Simulation summary

We ran r2SCAN meta-GGA on Ag in fcc Cu (at the Σ3 (112)[1-10] STGB) (solute coverage 1.6 atoms/nm²) (remark: this method missed its lab check) and found that its minimum segregation energy over all sites, relative to the most stable bulk Cu site (negative if bound) is -0.27 eV.